- Hf2Te6Ti (space group #164): SCAN DOS within ~0.4 eV of EF 0.325 states/eV per atom
- ordered Mg1.5Zn0.5ScAu (space group #115): HSE12s DOS within ~0.4 eV of EF 0.421 states/eV per atom
- Pd20Te7 (space group R-3), N substituting for Te (12-fold site), 1 in 7: HISS DOS within ~0.4 eV of EF 0.340 states/eV per atom
- MoNb5Ti2 (space group #139), point defect W(Nb) (14-fold site), 1 in 20: rev-vdW-DF2 DOS within ~0.4 eV of EF 1.429 states/eV per atom
- CrFe17Ge6 (space group #5): GGA-PBEsol DOS within ~0.4 eV of EF 0.916 states/eV per atom, electron spin polarization in an energy window around EF -15.29 %, highest spin moment of any atom 2.119 μ_B
- PtZn3 (space group #221): r²SCAN DOS within ~0.4 eV of EF 0.273 states/eV per atom
- Pd12SbSc3 (space group #123): r²SCAN+D3(BJ)-ATM DOS within ~0.4 eV of EF 0.488 states/eV per atom
- B2 CoAl (space group Pm-3m), B substituting for Al, 6.25% B: r²SCAN (remark: doubtful: the k-mesh, or the interpolation on it, may be too coarse) DOS within ~0.4 eV of EF 0.446 states/eV per atom